Calculated properties

We ran HSE06 on r2SCAN+rVV10 geometries on Zn in place of Al at the 180° domain wall on (10-10) in wurtzite AlN (the zigzag inversion boundary IDB*, charge -1, one defect per 93 Å² of wall, wall moving held flat) (remark: not checked against measurements) and found that its domain-wall motion barrier without the defect, for the same wall area is 3.071 eV.
When Ni at the Cu(111)/TiN(111) coincidence interface with Ti-terminated TiN (most open Cu site, solute density 1/0.66 nm⁻², coincidence cell 4:3, twist 30°, ε(TiN) = -2.4%, -2.4%) is calculated with r2SCAN (remark: not checked against measurements; an idealized interface, with no sites tried inside the TiN), the E_seg vs. substitutional solute in bulk Cu (E_seg < 0: segregation favored) is -0.24 eV.
We ran harmonic transition-state theory on RPBE//rev-vdW-DF2 on Ti(CH₃C(CH₂)CH₃)Cl₃* → TiCl₃* + CH₃C(CH₂)CH₃* on the Al-terminated γ-TiAl(110) surface and found that its decadic logarithm of the forward rate coefficient in s⁻¹ at 200 °C is 10.0, its decadic logarithm of the forward rate coefficient in s⁻¹ at 300 °C is 10.6 and its decadic logarithm of the forward rate coefficient in s⁻¹ at 400 °C is 11.0.
When the aqueous equilibrium [NbO(OH)3(H2O)2] + H2O2 ⇌ [NbO(O2)(OH)(H2O)3] + H2O (ligand, in any protonation state: peroxide) is calculated with ωB97M-V/C-PCM//B3LYP-D4 with no outer waters (remark: not checked against measurements, and ωB97M-V/SMD's mean absolute error on binding constants is 8.1 log units), the log_10 K (25 °C) is 1.6.
When the removal of one surface atom as CuCl(g) on initially bare Cu(110), after adsorbing 1.4 Cl per nm² (0.72 nm² cell) is calculated with r2SCAN+rVV10 (remark: not checked against measurements; an upper bound), the removal energy of the most easily removed site found, with surface species providing any ligands is 4.43 eV.
We ran G0W0@r2SCAN + r2SCAN relaxation energies on the Si interstitial in InAl₇N₈ (Cm) (ordered phase of the alloy) (remark: a lower state may be missing; not converged with the cell's size; the host's gap may be too narrow; not checked against measurements) and found that its (1−/0) level relative to the valence band maximum is 3.82 eV.
We ran r2SCAN+rVV10 on one Ne atom in hydrogenated amorphous silicon nitride (SiN:H) with 20% H (modelled as Si44N62H26) (at one cell's lowest site, centred 2.65 Å from the nearest atom of the undisturbed glass, closest contact Ne to H 2.65 Å, at rest) (remark: the glass is a bond-switching model) and found that its harmonic wavenumber ν̃ of the highest-frequency guest mode in a rigid glass matrix is 70 1/cm and its rigid-host harmonic frequency ω of guest mode 2 (in descending order of frequency) is 40 1/cm.
We ran r2SCAN+rVV10 on Al₀.₆₇Sc₀.₃₃N (wurtzite), Ca content 8.33% and Si content 8.33% of cation sites (0 GPa, Al₂₄Sc₁₆Si₄Ca₄N₄₈ quasirandom supercell, single configuration, one polar domain) (remark: not checked against measurements) and found that its piezoelectric stress constant e33 is 2.43 C m⁻², its piezoelectric stress constant e31 is -0.65 C m⁻², its piezoelectric stress constant e15 is -0.26 C m⁻² and its effective piezoelectric stress coefficient e31,f of a clamped film is -2.25 C m⁻².
We ran LAK on r2SCAN geometries on an O atom (bonded to 2 In and 1 Ga; 3.17 Å from the defect) at interstitial H (charge -1; as a hydroxyl; nearest metals Ga at 2.4 Å, In at 2.5 Å, Ga at 3.0 Å, In at 3.3 Å and Ga at 3.3 Å) in In-Ga-Zn oxide (amorphous, 1:2:1 metal atomic ratio) (remark: such values missed their lab check; a learned potential made the glass; metals trap two of the electrons, and in HSE06 such forms are almost never as stable as charge +1; includes a lasting rearrangement of the glass) and found that its C_Q (e²qQ/h) of ¹⁷O is 4.63 MHz.
We ran scalar-relativistic r2SCAN on the vanadium–lutetium neutral-atom pair in isolation (lowest-energy electronic solution found, vs. two non-interacting atoms) (remark: not checked against measurements) and found that its potential energy of interaction with the atoms 0.3 Å apart is 9124.9 eV, its potential energy of interaction with the atoms 0.35 Å apart is 6066.8 eV, its potential energy of interaction with the atoms 0.4 Å apart is 4123.0 eV, its potential energy of interaction with the atoms 0.45 Å apart is 2856.2 eV, its potential energy of interaction with the atoms 0.5 Å apart is 2030.0 eV and its potential energy of interaction with the atoms 0.6 Å apart is 1095.4 eV.
We ran scalar-relativistic r2SCAN on the calcium–palladium neutral-atom pair in isolation (lowest-energy state found, ratio of the interatomic potential to the unscreened nuclear repulsion) (remark: not checked against measurements) and found that its φ(r = 0.25 Å) is 0.181, its φ(r = 0.3 Å) is 0.145, its φ(r = 0.35 Å) is 0.114, its φ(r = 0.4 Å) is 0.0908, its φ(r = 0.45 Å) is 0.0737 and its φ(r = 0.5 Å) is 0.0606.
We ran HSE06 on GaN (wurtzite), Mg content 16.7% and Si content 16.7% of cation sites (zero external stress, random alloy modelled by one Ga₃₂Mg₈Si₈N₄₈ SQS) (remark: not checked against measurements) and found that its ε11^S (static, ⊥ c) is 9.28 and its static dielectric tensor component ε33 at fixed strain is 10.28.
When a Ge–F defect pair (Ge(Si)–F(O)) in α-quartz silica (P3₂21) (charge 0, spin 1/2, about C1 symmetry, nucleus: Ge with 3 O at 1.75 to 1.77 Å, part of the defect and with the most spin) is calculated with r2SCAN on HSE06 geometries, the CQ(⁷³Ge) is -8.77 MHz and the site spin magnetisation (Voronoi-cell integration) is 0.529 electrons.
We ran HSE06 on r2SCAN geometries on an O atom (bonded to 4 In at 2.05 to 2.42 Å) in In₂O₃ in the amorphous phase (defect-free, melt-quenched sample 1) (remark: such values missed their lab check; a learned potential made the glass) and found that its C_Q (e²qQ/h) of ¹⁷O is 1.69 MHz.
We ran HISS on nitrogen substituting for oxygen in amorphous indium zinc oxide with In:Zn = 5:1 (at an O site originally bonded to Zn at 2.04 Å, In at 2.27 Å, In at 2.32 Å, In at 2.43 Å, In at 2.53 Å, Fermi level at the conduction band minimum, against ½N2 and ½O2) (remark: a learned potential made the glass; not checked against measurements, and a related check on crystals missed; one site in one model) and found that its defect formation energy E^f[X^q] for q = +1 is 5.31 eV and its defect formation energy E^f[X^q] for q = -1 is 3.94 eV.
When a random zinc-blende Ga0.5Al0.5P alloy is calculated with r2SCAN, the mean Bader charge per Ga atom is 0.93 e, the mean Bader charge per Al atom is 2.21 e and the mean Bader charge per P atom is -1.57 e.